wurtzite AlN with 41.7% Y on the cation sublattice, fully relaxed Al28Y20N48 supercell, one special quasi-random structure; DFT (LDA) (remark: the same calculation in r2SCAN+rVV10 missed its lab check); electromechanical coupling kt²: 20.2 %
loss of I⁻ from SbI3 on gas-phase electron attachment to leave neutral SbI2; B2GP-PLYP-D3(BJ)//ωB97X-D3(BJ) (remark: not checked against measurements); thermochemical threshold energy at 0 K: -0.83 eV
amorphous InGaZnO_x (In/Ga/Zn molar ratio 2/3/1), O atom (bonded to 2 Ga and 2 Zn; 2.64 Å from the defect) at interstitial H (charge -1; as H on metal; nearest metals Zn at 1.6 Å, Ga at 1.9 Å, Zn at 2.3 Å, Ga at 2.8 Å and Ga at 3.0 Å); HSE06 on r²SCAN geometries (remark: such values missed their lab check; a learned potential made the glass; usually not the lowest form at this charge; the sign means little, as η is near 1); quadrupole coupling C_Q of ¹⁷O: -1.52 MHz
Ru(0001) slab with an ordered (2×2) overlayer of O adatoms in threefold hcp positions (¼ monolayer), O atom (bonded to H and C; donating 2 H bonds to O) of intact adsorbed acetylacetone (enol), θ = 0.99 nm⁻²; r²SCAN on r²SCAN+rVV10 geometries; Bader charge of O (ground state): -1.21 e; Bader charge of O (with the core hole, counting its charge): -0.82 e; adsorbate's gain of Bader electrons with the core hole (which overstates the charge transfer): 0.69
gas-phase reaction GaMe2(CF3) → GaMe2 + CF3; a collision-limit estimate on CCSD(T)//PBE0-D3(BJ) (remark: not checked against measurements); log10 of an upper bound on the high-pressure rate constant in s⁻¹ (200 °C): -17.9; log10 of an upper bound on the high-pressure rate constant in s⁻¹ (300 °C): -11.6; log10 of an upper bound on the high-pressure rate constant in s⁻¹ (400 °C): -7.3
amorphous indium gallium oxide with an atomic In:Ga ratio of 2:1, O atom (bonded to 2 In and 1 Ga; 3.45 Å from the defect) at interstitial H (charge -1; as a hydroxyl; nearest metals Ga at 2.3 Å, In at 2.6 Å, Ga at 2.7 Å, In at 3.0 Å and Ga at 3.5 Å); HSE06 on r²SCAN geometries (remark: such values missed their lab check; a learned potential made the glass; it may ionize in a larger cell; metals trap two of the electrons, and in HSE06 such forms are almost never as stable as charge +1; includes a lasting rearrangement of the glass); quadrupole coupling C_Q of ¹⁷O: -4.35 MHz
corundum (aluminum(III) oxide), complex of chlorine replacing oxygen and a hydrogen interstitial, charge +1, spin 1/2, about C1 symmetry, nucleus: H with 2 Al at 1.83 to 1.93 Å and 6 O at 2.00 to 2.09 Å, part of the defect and with the most spin; DD-PBE0 on HSE06 geometries (remark: this charge is never the stable one); isotropic ¹H hyperfine coupling a: 1417 MHz; axial ¹H hyperfine coupling b (A∥ = a + 2b): 9.63 MHz; net spin on the atom (in its Voronoi cell): 0.653 electrons
clean W(110), Ta atom (in C8H24N4Ta; bonded to 4 N, and to 2 W of the surface) of reacted Ta(NMe2)5 (split into C8H24N4Ta (on W) and C2H6N (on W)), θ = 0.88 nm⁻²; r²SCAN+rVV10 (remark: other products may be lower); shortest bond length Ta-N: 2.05 Å; longest bond length Ta-N: 2.41 Å; shortest bond length Ta-W (to the surface): 2.69 Å; longest bond length Ta-W (to the surface): 2.87 Å; height above the adsorbate-free surface's top heavy atom: 2.3 Å
aqueous conversion of [Ni(C2H6O2)(H2O)4]²⁺ (octahedral, triplet, ligand bound by 2 alcohol OH, protonated at coordinated alcohol O ×2) to [Ni(C2H6O2)(H2O)5]²⁺ (octahedral, triplet, ligand bound by 1 alcohol OH, protonated at alcohol O and coordinated alcohol O), balanced by liquid water; ligand, in any protonation state: ethylene glycol; PBE0-D3(BJ)/SMD//B3LYP-D4 with no outer waters (remark: not checked against measurements); standard Gibbs energy change at 25 °C: 8.5 kJ/mol
aluminum monophosphide (AlP) (F-43m), APB on (110), after a lateral shift from the ideal structure; LDA on r²SCAN geometries (remark: not checked against measurements); fault energy: 1039 mJ/m²
zirconium(III) nitride (ZrN) (Fm-3m), manganese interstitial; RPBE on r²SCAN geometries (remark: not checked against measurements); solution energy (against bulk Mn): 6.54 eV
intermediate in the aqueous cleavage of the Si-H bond of SiH(SiH3)2-H (a cluster model of silicon) by two HF, 3 further explicit waters, etchant at 1 mol/L, its parts already together, associative path; at this point: adduct; ωB97M-V/SMD//B3LYP-D4; Si-H Wiberg bond order (bond to the leaving group): 0.62; intrinsic atomic orbital charge on the central Si: 0.46 e; intrinsic atomic orbital charge on the leaving H: -0.29 e; Si-F Wiberg bond order (new bond): 0.31
cubic Laves phase Al2Y; RPBE + Boltzmann transport (remark: the same calculation in r2SCAN missed its lab check); electron mean free path at 295 K, as ρλ over the phonon-limited resistivity: 5.51 nm; current-weighted electron mean free path at 295 K: 6.74 nm
bare anatase-phase TiO2 (101) substrate, surface O atom (bonded to 2 Ti, and to Hf of the adsorbate; level with the adsorbate-free surface's top heavy atom; one of 2 alike) beside the adsorbed product of the step HfCl3* → HfCl2* + Cl* (earlier: HfCl4 dissociates at its bond to Cl), θ = 0.86 nm⁻²; r²SCAN ΔSCF on r²SCAN+rVV10 geometries (remark: its lab check passed, but had no case like this; the product may have lower forms); core-level O 1s binding energy (from the vacuum level of the adsorbate-free surface, calibrated to one measured line): 536.06 eV; core-level O 1s binding-energy shift (relative to the substrate's own line): 0.48 eV; initial-state part of the O 1s shift (relative to the substrate's own line): 0.18 eV; final-state (screening) part of the O 1s shift (relative to the substrate's own line): 0.30 eV
gaseous AsOCl2, name: dichlorooxoarsenic; ωB97M-V//ωB97X-D3(BJ) (remark: not checked against measurements; spin-contaminated); vertical ionization energy: 10.67 eV
(-111) facet of monoclinic HfO2 hydroxylated to 2.3 terminal and 2.3 bridging OH sites per nm², band of the torsion of OH bonded to Hf (one mode per cell) at the reacting site before the step O-H* + ZnEt2 → O-ZnEt* + C2H6, computational cell 1.3 nm² in area; r²SCAN+rVV10 (remark: not checked against measurements); infrared intensity (per cell, field normal to the surface): 51 km/mol
gas-phase dissociation 1-C4H8 → C2H5 + C2H3, parent molecule: 1-butene; CCSD(T)//ωB97X-D3(BJ) (remark: not checked against measurements); bond dissociation energy at 0 K: 4.22 eV
dehydrated a-SiO2 surface carrying free OH groups (1.4 per nm²) alongside strained, exposed Si atoms, C atom (bonded to 4 C) of intact adsorbed tBuCOOH, θ = 0.69 nm⁻²; r²SCAN ΔSCF on r²SCAN+rVV10 geometries (remark: its lab check passed, but had no case like this; one small patch, and a learned potential made the glass; the surface is metastable, as it has a lower form; at best metastable, as a reacted form is lower); core-level C 1s binding energy (from the vacuum level of the adsorbate-free surface, calibrated to one measured line): 292.04 eV
clean TiN(100) surface, N atom (bonded to 2 H and C, and to Ti of the surface) of intact adsorbed BuNH2, θ = 0.86 nm⁻²; r²SCAN+rVV10; bond length N-H: 1.02 Å; bond length N-C: 1.48 Å; bond length N-Ti (to the surface): 2.31 Å; height above the adsorbate-free surface's top heavy atom: 2.2 Å
perovskite-type SrTiO3, (001) film at +1% biaxial strain, space group Ima2, pseudocubic axes a ≤ b, single domain at 0 K and fixed strain; DFT (LDA) (remark: the same calculation in r2SCAN+rVV10 missed its lab check; the cell is polar, so this may be a frozen ferroelectric's response; its symmetry isn't settled; omits the quantum motion that keeps real SrTiO3 non-polar); mean static permittivity: 260; static permittivity normal to the film: 172; static permittivity along a: 301; static permittivity along b: 308; static permittivity along c: 172
gas-phase reaction Sc(thd)3 → Sc(thd)2 + thd, thd: 2,2,6,6-tetramethyl-3,5-heptanedionato; ωB97M(2)//PBE0-D3(BJ) (remark: not checked against measurements; the functionals disagree widely); bond dissociation enthalpy at 298 K: 524.9 kJ/mol
a-InGaZnO4 (cooling rate 3 K/ps), O atom (bonded to 1 Ga and 2 Zn; 3.70 Å from the defect) at interstitial H (charge -1; as a hydroxyl; nearest metals Ga at 2.4 Å, Zn at 2.5 Å, Zn at 2.9 Å, Zn at 2.9 Å and Ga at 3.1 Å); DFT-r2SCAN (remark: not checked against measurements; a learned potential made the glass; metals trap two of the electrons, and in HSE06 such forms are almost never as stable as charge +1; without the cell's charged background, about 0.2 eV higher per unit of positive charge; with the core hole its sign may differ); initial-state O 1s binding-energy shift (relative to its element's mean in the defect-free film): -0.36 eV; initial-state O 1s binding-energy shift (relative to the same atom without the defect): 0.12 eV
one Bi adatom on defective free-standing monolayer 1T-PtSe2 (one Pt vacancy), relaxed adsorption geometry, approach from above, periodic sheet of 47 atoms; r²SCAN+rVV10; highest filled level relative to the vacuum (on the atom's side): -4.87 eV; lowest empty level relative to the vacuum (on the atom's side): -4.49 eV
the gas-phase reaction Pt(hfac)2 → Pt(hfac) + hfac, hfac: hexafluoroacetylacetonato; r²SCAN-D4//PBE0-D3(BJ) (remark: not checked against measurements); bond dissociation enthalpy at 298 K: 493.8 kJ/mol
cuprite red copper oxide, complex of an oxygen vacancy and a hydrogen interstitial, charge +1, D2d but nearly Td symmetry, atom: the defect's H, with 4 Cu as neighbours; DFT-r2SCAN (remark: the H fills the vacancy); on-site force constant (stiffest axis, with all other atoms held): 6.37 eV/Å²; on-site force constant (middle axis, with all other atoms held): 6.34 eV/Å²; on-site force constant (softest axis, with all other atoms held): 5.61 eV/Å²; harmonic zero-point energy with H less that with D: 69 meV
Al(N(CH3)2)2Cl adsorbed on Al-terminated RuAl(100); RPBE//rev-vdW-DF2 (remark: the same calculation in rev-vdW-DF2 missed its lab check on binding energies); harmonic free energy of adsorption at 10 Pa (200 °C): 0.03 eV; harmonic free energy of adsorption at 10 Pa (300 °C): 0.36 eV; harmonic free energy of adsorption at 10 Pa (400 °C): 0.69 eV
the reaction CH2NH2* → CH2* + NH2* on Si-terminated CoSi2(111); r²SCAN+rVV10//rev-vdW-DF2 (remark: the same calculation in rev-vdW-DF2 missed its lab check); activation barrier from the adsorbed reactant: 0.70 eV
single NH3 molecule on a free-standing nanoporous h-BN monolayer (one N and its three nearest neighbours removed, 6 pore-edge atoms substituted by O), translocation transition state; r²SCAN+rVV10; widening of the opening (mean in-plane move of the nearest atoms away from the guest): 0.07 Å; largest displacement of an atom of the sheet: 0.63 Å; deformation energy of the sheet: 0.31 eV; net spin moment: 0.00 μB
gaseous methylhydrazine (MeNHNH2), N atom (bonded to H, N and C), isolated molecule; r²SCAN ΔSCF on r²SCAN+rVV10 geometries; core-level N 1s binding energy (from the vacuum level, calibrated to one measured line): 405.71 eV; core-level N 1s binding-energy shift (relative to N bonded to 3 H in gaseous NH3): 0.19 eV; initial-state part of the N 1s shift (relative to N bonded to 3 H in gaseous NH3): 0.95 eV; final-state (screening) part of the N 1s shift (relative to N bonded to 3 H in gaseous NH3): -0.76 eV
gas-phase reaction SbEtCl2 → SbCl2 + Et; a collision-limit estimate on r²SCAN-D4//PBE0-D3(BJ) (remark: not checked against measurements); log10 of an upper bound on the high-pressure rate constant in s⁻¹ (200 °C): -3.7; log10 of an upper bound on the high-pressure rate constant in s⁻¹ (300 °C): 0.4; log10 of an upper bound on the high-pressure rate constant in s⁻¹ (400 °C): 3.2
free-standing (010) slab of polar orthorhombic (Pca21) ZrO2 with 2 cation layers, polar axis ∥ c, uncapped, with in-plane lattice relaxation, areas quoted as cut; r²SCAN+rVV10 (remark: not checked against measurements; the film left that phase as it relaxed, and what it became depends on the search; the k-mesh can miss a band edge); ionisation energy (mean of both faces): 8.59 eV; electron affinity (mean of both faces): 3.51 eV; calculated band gap (counting any surface states): 5.08 eV
the reaction CH3CH(CH3)N* → CH3C(CH3)N* + H* on Al/Ni-terminated NiAl(110); rev-vdW-DF2 (remark: not checked against measurements); reaction energy (each species adsorbed separately): 0.27 eV